Calculations on ordered Mg0.25Cd0.25Zn0.5Te (space group I-4) with r2SCAN+rVV10 yield a formation energy of -0.64 eV/atom.